DFT results

Cl at the Σ5 (001) twist grain boundary in bcc Mo, interstitial, 1.01 solute atoms per nm² / r²SCAN + Landauer transport (remark: this method missed its lab check on pure metals' clean boundaries; may not be converged) / specific resistance added to the clean boundary's: 0.080 fΩ m² / specific resistance: 1.20 fΩ m² / mean electron reflection probability: 59.7 % / Landauer conductance per area: 0.4977 ×10¹⁵ S/m²
P substituting for Al at the Σ9 (221)[1-10] symmetric tilt grain boundary in CsCl-type RuAl, 1.25 solute atoms per nm² / PBEsol + Landauer transport (remark: the same calculation in r2SCAN missed its lab check on pure metals' clean boundaries; may not be converged) / specific resistance added to the clean boundary's: -0.004 fΩ m² / specific resistance: 0.815 fΩ m² / mean electron reflection probability: 52.9 % / Landauer conductance per area: 0.6490 ×10¹⁵ S/m²
interstitial H at the Σ11 (113)[1-10] symmetric tilt grain boundary in L12 Al3Sc, 0.9 solute atoms/nm² / r²SCAN + Landauer transport (remark: this method missed its lab check on pure metals' clean boundaries; may not be converged) / specific resistance added to the clean boundary's: -0.24 fΩ m² / specific resistance: 1.50 fΩ m² / mean electron reflection probability: 46.2 % / Landauer conductance per area: 0.3077 ×10¹⁵ S/m²
C impurity in a Σ3 [1-10](112) symmetric tilt boundary of FCC Cu, interstitial, 1.6 solute atoms/nm² / LAK + Landauer transport (remark: the same calculation in r2SCAN missed its lab check on pure metals' clean boundaries; may not be converged) / specific resistance added to the clean boundary's: 0.191 fΩ m² / specific resistance: 0.301 fΩ m² / mean electron reflection probability: 25.3 % / Landauer conductance per area: 0.8411 ×10¹⁵ S/m²
Ti solute at the Σ7(0001) twist GB in hcp Ru, on Ru sites, solute coverage 0.75 atoms/nm² / r²SCAN + Landauer transport (remark: this method missed its lab check on pure metals' clean boundaries; may not be converged) / specific resistance added to the clean boundary's: 0.017 fΩ m² / specific resistance: 0.644 fΩ m² / mean electron reflection probability: 52.1 % / Landauer conductance per area: 0.8082 ×10¹⁵ S/m²
fcc Ir Σ5 (210)[001] symmetric tilt grain boundary with Si segregant, on Ir sites, solute coverage 6.05 atoms/nm² / r²SCAN + Landauer transport (remark: this method missed its lab check on pure metals' clean boundaries; the solute changed the boundary's structure; may not be converged) / specific resistance added to the clean boundary's: 0.488 fΩ m² / specific resistance: 0.944 fΩ m² / mean electron reflection probability: 65.9 % / Landauer conductance per area: 0.6987 ×10¹⁵ S/m²
interstitial C at the (011) twin boundary of C54-TiSi2, 3.53 nm⁻² solute, setting a < b < c / PBEsol + Landauer transport (remark: the same calculation in r2SCAN missed its lab check on pure metals' clean boundaries) / specific resistance added to the clean boundary's: 1.23 fΩ m² / specific resistance: 2.01 fΩ m² / mean electron reflection probability: 55.1 % / Landauer conductance per area: 0.2745 ×10¹⁵ S/m²
(101) symmetric tilt grain boundary about the [010] axis in θ-CuAl2, with Ru replacing Cu, 1.08 solute atoms/nm² / r²SCAN + Landauer transport (remark: this method missed its lab check on pure metals' clean boundaries; a lower structure of the clean boundary exists; may not be converged) / specific resistance added to the clean boundary's: 0.095 fΩ m² / specific resistance: 0.764 fΩ m² / mean electron reflection probability: 42.7 % / Landauer conductance per area: 0.5593 ×10¹⁵ S/m²
O at the Σ75 (3 -4 0)/(2 -11 10) 52.2° asymmetric GB in CsCl-type NiAl, minimum-energy arrangement found, solute density 4.88 atoms nm⁻² / LAK + Landauer transport (remark: the same calculation in r2SCAN missed its lab check on pure metals' clean boundaries; the solute changed the boundary's structure; a lower structure may exist; may not be converged) / specific resistance added to the clean boundary's: 0.597 fΩ m² / specific resistance: 1.38 fΩ m² / mean electron reflection probability (incident from the (3 -4 0) grain): 58.4 % / mean electron reflection probability (incident from the (2 -11 10) grain): 58.8 % / Landauer conductance per area: 0.4262 ×10¹⁵ S/m²
fcc Rh Σ5 (310)[001] symmetric tilt grain boundary with Co segregant, on Rh sites, solute coverage 4.38 atoms/nm² / r²SCAN + Landauer transport (remark: this method missed its lab check on pure metals' clean boundaries; the solute changed the boundary's structure; the functionals differ widely on the added resistance; what a magnetic solute adds depends strongly on the functional; may not be converged) / specific resistance added to the clean boundary's: 0.028 fΩ m² / specific resistance: 0.552 fΩ m² / mean electron reflection probability: 56.7 % / Landauer conductance per area: 1.026 ×10¹⁵ S/m²
S substituting for Si at the Σ11 (113)[1-10] symmetric tilt grain boundary in fluorite CoSi2, 1.07 solute atoms per nm² / r²SCAN + Landauer transport (remark: this method missed its lab check on pure metals' clean boundaries; may not be converged) / specific resistance added to the clean boundary's: 0.36 fΩ m² / specific resistance: 2.34 fΩ m² / mean electron reflection probability: 65.2 % / Landauer conductance per area: 0.2786 ×10¹⁵ S/m²
interstitial O solute at the (011) twin interface in NiSi with the MnP structure, 3.01 solute atoms/nm² / LAK + Landauer transport (remark: the same calculation in r2SCAN missed its lab check on pure metals' clean boundaries; may not be converged) / specific resistance added to the clean boundary's: -0.020 fΩ m² / specific resistance: 1.87 fΩ m² / mean electron reflection probability: 51.1 % / Landauer conductance per area: 0.2738 ×10¹⁵ S/m²